Within r²SCANh, Ba2CdAs2 in Cmc21 is found to have an energy of formation of -1.19 eV per atom.